Simulation summary

KSrBi (P63/mmc) by r2SCAN → CBM effective mass 0.08 m_e
rhombohedral SeTe2 (#160) by r2SCAN+D4 (remark: doubtful) → CBM effective mass 0.13 m_e
HfPt2S6 (R-3) by HSE06+D3 → CBM effective mass 1.04 m_e
triclinic GaPSe2Te2 (#1) by PBEsol → CBM effective mass 0.64 m_e
orthorhombic Br3Cl3Rb2Zr (#42) by r2SCAN (remark: doubtful) → CBM effective mass 1.66 m_e
hexagonal GaInS2 (#186), sheet, 2-layer stack by PBEsol+D3(BJ) → CBM effective mass 0.20 m_e
Zn5SSe3Te (R3m) by PBEsol+D3(BJ) → CBM effective mass 0.09 m_e
monoclinic Ag2AlGaS4 (#12) by r2SCAN (remark: doubtful) → CBM effective mass 0.38 m_e
orthorhombic AgBr4CuZn (#16) by r2SCAN → CBM effective mass 0.28 m_e
Al2NP (Pmc21) by r2SCAN → CBM effective mass 0.26 m_e
monoclinic Al2As4B4PSb (#8) by HSE12s (remark: doubtful) → CBM effective mass 0.33 m_e
Sr4SiGeO8 (Cmmm) by AM05 → CBM effective mass 0.44 m_e
Sn3S2Se4, sheet by WC → CBM effective mass 0.32 m_e
monoclinic Cd5S4SeTeZn (#6) by PBEsol → CBM effective mass 0.08 m_e
orthorhombic K2PdTe2 (#36) by SCAN+rVV10 → CBM effective mass 0.49 m_e
monoclinic BiSbSc2Te6 (#8) by LDA → CBM effective mass 0.49 m_e
rhombohedral As2STe2 (#166) by vdW-DF-cx → CBM effective mass 0.09 m_e
monoclinic Cd3HgS3Se (#8) by r2SCAN+D4 → CBM effective mass 0.10 m_e
orthorhombic S2Sc2Se (#71) by HSE12s → CBM effective mass 0.44 m_e
trigonal AgCl6FrSn (#149) by HISS → CBM effective mass 0.83 m_e
NaBaAgSnSe4 (I-4) by r2SCAN+SOC → CBM effective mass 0.26 m_e
monoclinic Mo2Se4Te2W (#8) by TASK (remark: doubtful) → CBM effective mass 0.77 m_e
monoclinic GeSSe2Sn (#4) by rev-vdW-DF2 → CBM effective mass 0.63 m_e
MgPb4Se5 (C2/m) by HSEsol → CBM effective mass 0.20 m_e
LaYTaNbO8 (C2) by PBEsol (remark: doubtful) → CBM effective mass 2.38 m_e
monoclinic H6SrTe (#12) by PBEsol (remark: doubtful) → CBM effective mass 0.27 m_e
triclinic AsH4K4P3 (#1) by PBEsol → CBM effective mass 0.47 m_e
monoclinic NaSbSe2 (#12) by r2SCAN → CBM effective mass 0.19 m_e
tetragonal AgAlGaLiS4 (#82) by r2SCAN → CBM effective mass 0.29 m_e
tetragonal CuGaS4Zn2 (#121) by HSE06 → CBM effective mass 0.20 m_e
monoclinic Ge5Si (#11) by r2SCAN → CBM effective mass 0.12 m_e
rhombohedral Cd4Se2Te3Zn (#160) by PBEsol (remark: doubtful: the gap is so narrow that the bands may be inverted) → CBM effective mass 0.04 m_e